When the recoil ejection of F from the surface of α-Al2O3(0001) slab with O exchanged for 2 F at a density of 0.7 per nm², starting from the clean surface (kick along the outward normal to the F atom, which has 3 F-Al bonds to the surface and lies 2.33 Å below the highest atom, 1.37 nm² cell at 0 K, one trajectory after a recoil of 14.97 eV) is calculated with r2SCAN molecular dynamics, the greatest force pulling the F back is 6.91 eV/Å, the rise of the F at the greatest force is 1.43 Å, the angle of its flight from the normal (as the F comes clear) is 28 degrees, the kinetic energy of its lateral motion (as the F comes clear) is 0.68 eV, the kinetic energy of the slab (as the F comes clear) is 3.30 eV and the largest displacement in the slab (as the F comes clear) is 1.89 Å.